Simulation summary

* (101) surface of α-cristobalite SiO₂ with 4.9 Q³ silanols/nm², band of the Si-O stretch of OH bonded to Si (mixed with the motion of the slab's own bonds; bend of OH bonded to Si; the higher in wavenumber of 2 such; 2 modes per cell) at the reacting site after the step O-SiH2I* + H2O → O-SiH2(OH)* + HI (earlier: SiH2I2 binds at O-H and loses I as HI), in-plane cell area of 1.6 nm²: r²SCAN+rVV10 (remark: such values missed their lab check in r2SCAN+rVV10; the product may have lower forms) harmonic wavenumber of the band's lowest mode 951 cm-1, harmonic wavenumber of the band's highest mode 960 cm-1, harmonic wavenumber (as seen by a field normal to the surface) 951 cm-1, harmonic wavenumber (as seen by a field parallel to the surface) 957 cm-1
* monoclinic hafnium dioxide, S atom occupying an O lattice site complexed with an O interstitial, lowest-energy configuration for each charge state: DD-r²SCAN (remark: not checked against measurements) lowest principal value of the elastic dipole (positive if it expands the crystal) (charge -2, Fermi level at the valence band top) 4.7 eV, middle principal value of the elastic dipole (positive if it expands the crystal) (charge -2, Fermi level at the valence band top) 14.5 eV, highest principal value of the elastic dipole (positive if it expands the crystal) (charge -2, Fermi level at the valence band top) 26.2 eV